[r2SCAN, at 300 K with vibrations] Mn3TiN4 (space group P4/mmm): volume at 300 K with vibrations by r2SCAN = 9.49 Å³ per atom
[r2SCAN] TiGeSe (space group P4/nmm): density = 6.47 g/cm³, cohesive energy = 4.55 eV/atom, states at Fermi level = 0.236 per eV per atom
[r2SCAN] Ga2AlP3 (space group Cmc21), (110) surface: surface energy = 0.84 J/m²
[r2SCAN+rVV10] Rb4AsBr3 (space group P21), (102) surface: surface energy = 0.20 J/m²
[r2SCAN] CuHgBe5AlTe8 (space group P-42m): bulk modulus = 56 GPa
[r2SCAN] TaNbReIn(001) (space group P4/nmm): surface energy = 0.49 J/m²
[r2SCAN] Ag3PS4 (space group Pmn21), (010) surface: surface energy = 0.18 J/m²
[r2SCAN] Co2Ge3Te(100) (space group P21/c): surface energy = 0.55 J/m²
[r2SCAN+U] AlWO4 (space group P21/c), (100) surface: surface energy = 1.36 J/m²
[r2SCAN] RuO3 (space group R-3c): energy of formation = -0.77 eV per atom
[HSE06] LiCu3HfTe4 (space group P-43m): calculated least direct gap = 2.67 eV
[HSE06] GeTa2O6 (space group Cc): calculated least direct gap = 3.42 eV